DFT results

Formula	Symmetry	Theory	Mean electron effective mass [m_e]
CaS₂C₂O₆Br₆	R3̄	rev-vdW-DF2	1.14